DFT results

Calculations on BaFe<sub>2</sub>Si<sub>2</sub>O<sub>8</sub> [P-3] with r²SCAN+U yield a formation energy from the elements of -2.64 eV per atom.
Calculations on Na<sub>3</sub>Cu<sub>2</sub>OsO<sub>6</sub> [P-1] with r2SCAN meta-GGA yield a net magnetic moment μ of 0.00 μB/atom.
Calculations on Mn2Sb2O7 [Fd-3m] with PBEsol+DMFT at 600 K, paramagnetic yield a largest DMFT instantaneous local moment m<sub>inst</sub> along the spin quantisation axis of 4.90 Bohr magnetons, a largest long-lived local moment of the paramagnet along a single axis from dynamical mean-field theory of 4.9 Bohr magnetons and a paramagnetic bandgap E<sub>g</sub> calculated with DMFT of 1.6 eV.
With optB86b-vdW, we obtain for TlAgS [Pnma] a V/N of 22.4 Å³ per atom.